Calculated properties

According to r²SCAN, ScIn2S4 [Imma, no. 74] has a compression modulus of 63 GPa. According to r²SCAN, Y2Pt2O7 [Fd-3m] has a highest principal lattice thermal conductivity (LTC) at 300 K from an r2SCAN phonon BTE calculation of 21.02 W m-1 K-1. According to r²SCAN, NaMgAu [Pnma, no. 62] has an rms group velocity of electrons at the Fermi energy of 8.09 10⁵ m/s, an unscreened plasma frequency along a of 5.05 eV, a ħω_p,b of 4.99 eV and a Drude plasma frequency for E ∥ c of 5.12 eV. At the r2SCAN+rVV10 level, Cu2InAlSe2S2 [P1] shows a volume of 21.1 Å³/atom. At the r²SCAN level, Ba4In2N [I41/amd, no. 141] shows a ΔE_f of -0.58 eV/atom. At the Boltzmann equation in r2SCAN level, Cu2MgSiS4 [Pmn21] shows an off-diagonal share of the lattice thermal conductivity at 300 K from r2SCAN Boltzmann transport of 3.72 %, a lattice thermal conductivity anisotropy ratio κ_max/κ_min at 300 K (BTE, r2SCAN) of 1.28, a r2SCAN phonon thermal conductivity κ_ph in the direction of poorest heat conduction at 300 K of 4.15 W m-1 K-1, an average phonon linewidth-to-frequency ratio at 300 K from the Boltzmann transport equation with r2SCAN of 2.71 % and a BTE-calculated mean phonon thermal conductivity κ_ph at 300 K using the r²SCAN functional of 4.80 W m-1 K-1. At the AMSET without the carriers' screening of phonons (r2SCAN's bands fitted to HSE06's, with spin-orbit coupling) level, ordered Hg0.25Zn0.75Se [Pmn21, no. 31] shows a ratio of POP to total scattering rate for holes in the pristine crystal at T = 600 K of 97 %, a p-type power factor anisotropy at 600 K (AMSET, best-axis peak over worst-axis value at the same doping) of 1.1, a peak thermoelectric power factor (PF) for holes along the most favorable axis calculated with AMSET at 600 K of 6.8 μW/(cm K²), an AMSET electrical conductivity at 600 K for a hole concentration of 10¹⁹ cm⁻³ of 13 S/cm and an AMSET-calculated mobility at 600 K for a hole concentration of 10¹⁹ cm⁻³ of 8 cm²/(V s). At the r²SCAN level, the Ti8Rh7Al15(101) surface [Imm2, no. 44] shows a surface energy of 2.10 J/m2. According to r2SCAN+rVV10, Ag2MgSiS4 [Pc, no. 7] has a compression modulus of 64 GPa. According to Boltzmann equation in r2SCAN+U, PbMn2O6 [P-31m] (temperature: 300) (remark: without scattering by spins) has a mean phonon thermal conductivity κ_ph at 300 K calculated using r2SCAN with a Hubbard U correction of 18.4 W m-1 K-1, a minimum over directions of the lattice thermal conductivity κ_l at 300 K from Boltzmann transport using r2SCAN with a Hubbard U correction of 17.02 W m-1 K-1 and a ratio of κ_ph along the most conductive direction to that along the least conductive (300 K, Boltzmann equation, r²SCAN+U) of 1.12. At the r²SCAN level, CuAuS [Cmcm, no. 63] shows a volume of 20.6 Å³/atom. According to r2SCAN+rVV10, Sc2Ti2O7 [C2/m, no. 12] has a calculated energy gap of 4.19 eV.